DFT results

Crystal  Space group  Case  Functional  Remark  Bulk modulus [GPa]
TiGaCl6  R-3  -  r2SCAN meta-GGA  -  33
LiRuSe3  R-3  -  SevenNet-l3i5 (machine-learned potential)  -  56
CoPt4Ni2Cu  P4mm  -  DFT (PBEsol)  -  246
GaBP2  R3m  lattice parameters set to GaBAs2 values  PET-OMat-S (machine-learned potential)  -  49
PuGa  R-3m  -  DFT (PBEsol)  not the ground state  66
SrCd2As2  P-3m1  -  DFT-LDA  -  60
Ta5Cr4Mo  P4/mmm  -  r2SCAN meta-GGA  -  231
NiCuAl  Imma  -  EAM (force field)  -  115
NbMn2O6  C2/m  -  rVV10  -  58
MnRh2Ga  Fm-3m  -  DFT (PBEsol)  -  217
TeAsBr  C2/m  -  HSE06+D3  -  19
ordered CuInS1.5Te0.5  C2  -  MACE-MPA-0+D3(BJ) (machine-learned potential)  -  63
NbNi2Si2  I4/mmm  -  DFT (PBEsol)  -  209
AgZn5  F-43m  -  SOGGA  -  107
Ti3C2O  C2/m  -  HSE06 hybrid DFT  -  260
CoPt7Si2  I4/mmm  -  MACE-MPA-0 (machine-learned potential)  -  213